Simulation summary

bare Co(0001), surface Co atom (bonded to 9 Co, and to Cl of the adsorbate; 0.1 Å above the adsorbate-free surface's top heavy atom) beside intact adsorbed SiMe3Cl, coverage 1.19 per nm²
functional: PBEsol ΔSCF on r2SCAN+rVV10 geometries
remark: its lab check passed, but had no case like this; at best metastable, as a reacted form is lower; about the mean of a spin-split line
core-level Co 2p3/2 binding-energy shift (relative to the substrate's own line): -0.19 eV

zinc-blende GeSi, silver atom occupying a germanium lattice site
functional: DD-RSH-CAM
remark: less sure for a partly filled d or f shell; a charge may not be stable
transition level above valence band (-1/-2): 0.91 eV
transition level below conduction band (-1/-2): 0.10 eV